## NaMgTiCl6 in C2/c
r²SCAN+U results
⟨q_Bader⟩(Na): 0.90 e
⟨q_Bader⟩(Mg): 1.74 e
⟨q_Bader⟩(Ti): 1.94 e
⟨q_Bader⟩(Cl): -0.76 e

## GaPSe2S2 in P222
r²SCAN+rVV10 results
ΔE(VB1–VB2): 0.72 eV